Simulation summary

* Ta2O5 (space group Cmmm), (010) surface, 19.5 Å film: DFT (r2SCAN) γ_surf 0.79 J/m^2
* ordered Sn₀.₅Ge₀.₅O₂ (space group Cmmm), (010) slab, 6.6 Å film: MACE-MPA-0 (machine-learned potential) γ_surf 0.90 J/m^2
* Sr2Ca2SiGe (space group Pmn21), (100) surface, 9.8 Å film: PW91 (remark: doubtful: it includes the strain energy of another functional's geometry) γ_surf 0.72 J/m^2
* MnP-type tungsten phosphide, (100) slab, 11.4 Å film: DFT-PBEsol γ_surf 2.52 J/m^2
* MgZnSe2 (space group R3m), (11-20) surface, 4.1 Å film: DFT-PBE γ_surf 0.29 J/m^2
* Ag (space group Fm-3m), (111) surface, 7.0 Å film: PBE+D3 (remark: doubtful: it includes the strain energy of another functional's geometry) γ_surf 1.34 J/m^2 [measured: Ag (Fm-3m): mean surface energy 1.12 J/m² (at the melting point)]
* chalcopyrite silver gallium selenide, (110) slab, 4.2 Å film: SevenNet-0 (machine-learned potential) γ_surf 0.21 J/m^2
* CoCu₂ (space group I4/mmm), (110) slab, 6.9 Å film: MEAM (force field) γ_surf 1.57 J/m^2
* hexagonal WO3 (space group P6/mmm), (11-20) surface, 4.9 Å film: DFT-PBEsol γ_surf 1.99 J/m^2
* Hg₂La (space group P6/mmm), (11-20) slab, 5.0 Å film: DFT-PBEsol γ_surf 0.94 J/m^2
* beta-Ga2O3 (space group C2/m), (100) surface, 12.1 Å film: r2SCAN+D3(BJ) (remark: doubtful: it includes the strain energy of another functional's geometry) γ_surf 0.93 J/m^2
* AgZr₂ (space group I4/mmm), (001) slab, 6.0 Å film: DFT-PBEsol γ_surf 2.43 J/m^2
* galena (lead sulfide), (001) slab, 5.9 Å film: DFT (LDA) γ_surf 0.25 J/m^2
* rocksalt scandium monocarbide, (001) slab, 9.3 Å film: PET-OMAD-S (machine-learned potential) γ_surf 1.38 J/m^2
* BeCTeTi (space group R3m), (11-20) slab, 5.0 Å film: PET-MAD-S 1.6 (machine-learned potential) (remark: doubtful: the cells may differ in a second way, such as a distortion that only some of them made, so their differences needn't come from the stated change) γ_surf -0.25 J/m^2
* iron platinum (space group R-3m), (11-20) slab, 8.1 Å film: EAM (force field) γ_surf 2.83 J/m^2